DFT results

| compound | space group | case | method | electronic dielectric constant supplied to AMSET |
|---|---|---|---|---|
| GeSbSe | Pnna, No. 52 | temperature: 600, bands: hse06, carriers: electrons, doping: 19 | perturbation theory (r²SCAN) | 10.3 |
| Mg3V2O8 | R-3m, No. 166 | - | perturbation theory (r²SCAN) | 3.5 |
| RbCuHfS3 | Cmcm, No. 63 | temperature: 900, bands: hse06, carriers: electrons, doping: 19 | perturbation theory (r²SCAN) | 6.4 |
| BaAgScTe3 | Pnma | temperature: 600, bands: hse06, carriers: electrons, doping: 19 | perturbation theory (r²SCAN) | 8.7 |
| YSc2Au3Sb4 | I-42d, No. 122 | temperature: 600, bands: hse06, carriers: holes, doping: 19 | perturbation theory (r²SCAN) | 26.2 |
| ZnAlSbTe | R3m, No. 160 | - | perturbation theory (r²SCAN) | 9.0 |
| InSbTeSe2 | R3m, No. 160 | temperature: 900, bands: hse06, carriers: holes, doping: 19 | perturbation theory (r²SCAN) | 15.3 |
| PbSb2Te4 | R-3m | temperature: 600, bands: hse06, carriers: holes, doping: 19 | perturbation theory (r²SCAN) | 31.4 |
| BaLa2ZnS5 | I4/mcm | - | perturbation theory (r²SCAN) | 6.3 |
| GaSnSbO6 | P42nm | temperature: 300, bands: hse06, carriers: electrons, doping: 19 | perturbation theory (r²SCAN) | 4.1 |
| Ba3LaBi3 | R3c, No. 161 | temperature: 900, bands: hse06, carriers: holes, doping: 19 | perturbation theory (r²SCAN) | 12.2 |
| InGaAs2 | I-42d, No. 122 | temperature: 300, bands: hse06, carriers: holes, doping: 19 | perturbation theory (r²SCAN) | 12.2 |
| CdSb2I2 | R-3m, No. 166 | temperature: 900, bands: hse06, carriers: electrons, doping: 19 | perturbation theory (r²SCAN) | 7.4 |
| GaAlSb2 | R3m, No. 160 | - | perturbation theory (r²SCAN) | 12.5 |
| marcasite-type RuAs2 | Pnnm, No. 58 | temperature: 300, bands: hse06, carriers: electrons, doping: 19 | perturbation theory (r²SCAN) | 19.8 |
| PbBiTe4 | P-3m1 | temperature: 600, bands: hse06, carriers: holes, doping: 19 | perturbation theory (r²SCAN) | 25.8 |